DFT results

r²SCAN predicts that Sc4AsS4 in I4/m has an unsigned quadrupole coupling constant (QCC) of As of 65.5 MHz, a highest As NQR frequency of 32.7 MHz, a zz component of the S electric-field-gradient tensor in its principal axis system of -2.17 ×10²¹ V/m², a S quadrupolar asymmetry parameter η_Q of 0.07, an unsigned quadrupole coupling constant (QCC) of S of 3.64 MHz and a highest S NQR frequency of 1.82 MHz.

r2SCAN+rVV10 predicts that C10H7Cl2NO in P-1 has an unsigned quadrupole coupling constant (QCC) of N of 4.46 MHz and a highest N NQR frequency of 3.44 MHz.

r²SCAN gives Sr2PtInO6 in P21/c an unsigned quadrupole coupling constant (QCC) of In of 15.6 MHz and a highest In NQR frequency of 2.44 MHz.

r²SCAN gives La2Rh4ZnGa3 in P-4m2 an unsigned quadrupole coupling constant (QCC) of Zn of 2.25 MHz and a highest Zn NQR frequency of 0.674 MHz.

r²SCAN gives Y2ZnTiO6 in R3 an unsigned quadrupole coupling constant (QCC) of Ti of 10.6 MHz and a highest Ti NQR frequency of 2.26 MHz.

r2SCAN+rVV10 gives Bi2O2ICl in P4mm an unsigned quadrupole coupling constant (QCC) of I of 52.4 MHz, a highest I NQR frequency of 15.7 MHz, a zz component of the Cl electric-field-gradient tensor in its principal axis system of -4.91 ×10²¹ V/m², a Cl quadrupolar asymmetry parameter η_Q of 0.00, an unsigned quadrupole coupling constant (QCC) of Cl of 9.69 MHz and a highest Cl NQR frequency of 4.85 MHz.

r²SCAN predicts that Hf4CoNiAs2 in Pm has an unsigned quadrupole coupling constant (QCC) of Ni of 15.0 MHz and a highest Ni NQR frequency of 8.05 MHz.

r²SCAN gives V2Co3Si in P63/mmc an unsigned quadrupole coupling constant (QCC) of Co of 50.2 MHz, a highest Co NQR frequency of 10.6 MHz, a zz component of the Si electric-field-gradient tensor in its principal axis system of -3.03 ×10²¹ V/m² and a Si quadrupolar asymmetry parameter η_Q of 0.00.

r2SCAN+rVV10 gives C12H2F8N2S4 in P21/c an unsigned quadrupole coupling constant (QCC) of N of 4.81 MHz and a highest N NQR frequency of 4.12 MHz.

r²SCAN gives CeLuCu2O2Te2 in P4mm an unsigned quadrupole coupling constant (QCC) of Cu of 3.96 MHz, a highest Cu NQR frequency of 2.09 MHz, a zz component of the O electric-field-gradient tensor in its principal axis system of -1.54 ×10²¹ V/m², an O quadrupolar asymmetry parameter η_Q of 0.86, an unsigned quadrupole coupling constant (QCC) of O of 0.952 MHz and a highest O NQR frequency of 0.258 MHz.

r2SCAN+rVV10 gives Cs2Na2CeS4 in C2/m an unsigned quadrupole coupling constant (QCC) of Na of 1.33 MHz, a highest Na NQR frequency of 0.670 MHz, a zz component of the Ce electric-field-gradient tensor in its principal axis system of 11.3 ×10²¹ V/m² and a Ce quadrupolar asymmetry parameter η_Q of 0.09.

r2SCAN+U predicts that CoO(SO4) in C2/c has an unsigned quadrupole coupling constant (QCC) of S of 4.11 MHz and a highest S NQR frequency of 2.21 MHz.

r2SCAN+rVV10 predicts that MgGa2Se2S2 in R-3m has an unsigned quadrupole coupling constant (QCC) of S of 20.7 MHz and a highest S NQR frequency of 10.3 MHz.

r2SCAN+rVV10 predicts that CsTmMgS3 in Cmcm has an unsigned quadrupole coupling constant (QCC) of Mg of 7.40 MHz and a highest Mg NQR frequency of 2.16 MHz.

r2SCAN+U predicts that Cs2Cu(SeO4)2 in P-1 has an unsigned quadrupole coupling constant (QCC) of Cu of 49.8 MHz, a highest Cu NQR frequency of 24.9 MHz, a zz component of the Se electric-field-gradient tensor in its principal axis system of -5.23 ×10²¹ V/m² and a Se quadrupolar asymmetry parameter η_Q of 0.85.

r²SCAN predicts that Nb2MnCo9 in P4/mmm has an unsigned quadrupole coupling constant (QCC) of Mn of 5.14 MHz and a highest Mn NQR frequency of 1.54 MHz.